Simulation summary

At the rev-vdW-DF2 level, the reaction Si(CH3)2(OC(CH3)(CHC(CH3)(O)))* → Si(CH3)(OC(CH3)(CHC(CH3)(O)))* + CH3* on Ir(111) (remark: not checked against measurements) shows a reaction energy at infinite separation of the adsorbed species of -0.39 eV.

According to DFT-r2SCAN, a Zn atom (bonded to 4 O at 1.89 to 2.01 Å) in amorphous indium gallium zinc oxide with an atomic ratio of In:Ga:Zn = 1:3:2 (pristine structure from quench run 5) (remark: such values missed their lab check; a learned potential made the glass) has a QCC C_Q for Zn-67 of 18.6 MHz and a quadrupole asymmetry parameter η of 0.61.

According to r2SCAN+rVV10, h-BN-like AlN with 16.7% Gd substitution on the cation sublattice, layers constrained to be planar (in-plane lattice fixed to that of wurtzite (0001) at 0% biaxial strain, one Al40Gd8N48 special quasirandom structure) (remark: not checked against measurements) has a relative energy (wurtzite film = 0) of 429.9 meV per formula unit.

At the r2SCAN+rVV10 level, tBuOH adsorbed on a free monolayer of MoS2 (coverage 0.72 per nm², intact) shows a shortest non-bonded adsorbate H to surface S distance of 2.87 Å.